r²SCAN gives O-site As (AsO) in baddeleyite (ZrO<sub>2</sub>) (3-fold Zr-coordinated O site, mean distance 2.09 Å, total magnetic moment 0 μB for q = +3 and 1 μB for q = +2, metastable configuration for q = +3) (remark: it has rearranged away from the named sites; one charge is never the lowest (negative U); such energies were too low in their lab check) a vertical emission energy if radiative (electron capture at charge +3) of 0.75 eV and a vertical photoionization energy (electron release from charge +2) of 3.50 eV.
HSE06 predicts that the N-N pair (NO–NO) in monoclinic HfO<sub>2</sub> (first O site 4-coordinate by Hf, mean 2.20 Å, second O site 4-coordinate by Hf, mean 2.20 Å, spin-only moments 1 μB (charge -1) and 0 μB (charge -2), charge -2 in a higher-lying local minimum) (remark: one charge is never the lowest (negative U); the pair isn't bound at some charges; the host also self-traps holes; such energies were too low in their lab check) has a vertical emission energy if radiative (hole capture at charge -2) of 1.01 eV and a vertical photoionization energy (hole release from charge -1) of 3.17 eV.
DD-r2SCAN predicts that Ti-site Ru (RuTi) in rutile (TiO<sub>2</sub>) (N↑ − N↓ equivalent to 1 μB at q = -1 and 0 μB at q = -2) (remark: depends on the cell's size; the host also self-traps holes; such values missed their lab check) has a vertical emission energy if radiative (hole capture at charge -2) of 2.27 eV and a vertical photoionization energy (hole release from charge -1) of 3.28 eV.
DD-r2SCAN gives C on O's site in HfZrO4 (space group Pc) (on the O site with 2 Hf + 2 Zr neighbours at a mean 2.19 Å, net spin 1 μB at charge -1 and 0 μB at charge -2) (remark: one charge is never the lowest (negative U); such values missed their lab check) a vertical emission energy if radiative (electron capture at charge -1) of 1.89 eV and a vertical photoionization energy (electron release from charge -2) of 3.99 eV.
HSE06 gives the vacancy-N pair (VO–NO) in monoclinic Ga<sub>2</sub>O<sub>3</sub> (first O site 4-coordinate by Ga, mean 2.01 Å, second O site 3-coordinate by Ga, mean 1.87 Å, spin-only moments 1 μB (charge +2) and 0 μB (charge +1), charge +1 in a higher-lying local minimum) (remark: the host also self-traps holes; such energies were too low in their lab check) a vertical emission energy if radiative (hole capture at charge +1) of 1.18 eV and a vertical photoionization energy (hole release from charge +2) of 3.40 eV.